Calculated properties

ωB97M-V/SMD//B3LYP-D4 with no outer waters run on aqueous [Ag(C10H12N2O8)(H2O)]³⁻, roughly trigonal bipyramidal, singlet, ligand bound by 2 amine N and 2 carboxyl O; ligand, in any protonation state: ethylenediaminetetraacetate finished: intrinsic atomic orbital charge on Ag = 0.70 e, intrinsic atomic orbital charge on the ethylenediaminetetraacetate ligand = -3.58 e, intrinsic atomic orbital charge on the water ligand = -0.11 e, intrinsic atomic orbital charge on the most positive H = 0.375 e
ωB97M-V/SMD//B3LYP-D4 with no outer waters run on [Ag(C3H4N2)2]⁺(aq), linear, singlet, ligand bound by 2 ring N, protonated at ring N ×2; ligand, in any protonation state: pyrazole finished: intrinsic atomic orbital charge on Ag = 0.67 e, mean intrinsic atomic orbital charge per pyrazole ligand = 0.16 e, intrinsic atomic orbital charge on the most positive H = 0.377 e